First-principles data

NaLiTaNbO6 (space group R3) by revPBE (remark: doubtful) -> hole effective mass m_h* harmonically averaged over directions 2.352 mₑ
PtCuAl3 (space group P3m1), neutral N interstitial, 30-atom cell by DFT (PBEsol) -> near-Fermi-level density of states (DOS, window half-width ≈ 0.4 eV) 0.207 states/eV per atom